Compound & Functional & Energy from the start [eV] \\
\hline
Si: silicon with 2 Pt and 2 H added, in charge state −2, structure 6351f1 & PBEsol & 0.24 \\
Cu: the Cu(111) surface with 1 Cu, 2 O and 1 S added, structure eb3f36 & PBEsol & -1.13 \\
Al2O3: the α-Al2O3(0001) surface with 2 F, 2 O and 2 H added, structure c6c3c1 & PBEsol & -0.52 \\
TiN: the TiN(001) surface with 2 Cl and 1 H added, and 1 Ti removed, structure 6cc393 & PBEsol & -0.38 \\